Ag4Cu3 in C2/m by HISS => average DOS within approximately ±0.2 eV of the Fermi level 0.206 states/eV per atom
YCu3Ga2(10-10) in P63/mmc, 3.5 Å film by HSE06 (remark: doubtful) => work function φ 3.98 eV
Cu3In in P63/mmc, Hg_In center, 1 in 6 by HSE06 => average DOS within approximately ±0.4 eV of the Fermi level 0.231 states/eV per atom
CaZn2Sb2(010) in Amm2, 12.9 Å film by r2SCAN (remark: doubtful: it includes the strain energy of another functional's geometry) => E_surf 0.51 J m-2
Mg5YAg6 in P2/m, (001) surface, 14.2 Å film by r2SCAN => nearest-neighbor distance averaged over all atoms 2.859 Å, extent of the slab's atomic coordinates along the surface normal 12.01 Å, minimum nearest-neighbour distance 2.779 Å
PbBrI(010) in Pnma, 11.2 Å film by rMS-RPBEl => EA 3.65 eV
wurtzite-stannite Cu2CdSiS4, Na_Cd center, 1 in 4 by r2SCAN (remark: doubtful: the moment doesn't fit the electron count, so bands are partly filled on this k-mesh) => theoretical widest band gap in the vicinity of the Fermi level 1.617 eV, theoretical E_gap (HOMO-LUMO) 0.000 eV [measured: undoped Cu2CdSiS4 (orthorhombic, Pmn21): band gap = 2.45 eV]
NiAg2Cu4 in I4mm by PBEsol => E_f 0.06 eV/atom